Computed values

DFT-r2SCAN predicts that the 99Ru Mössbauer resonance in tetragonal Sc₂RuAuC (P4/mmm) has an isomer shift against Ru metal (Ru) of -0.10 mm/s, a quadrupole coupling (Ru) of -1.94 mm/s, a field gradient Vzz (Ru) of -25.1 ×10²¹ V/m² and a field gradient's asymmetry (Ru) of 0.00.
r²SCAN+rVV10 predicts that Na3YBr6 (P21/c) has a distance to the next valence band of 0.01 eV.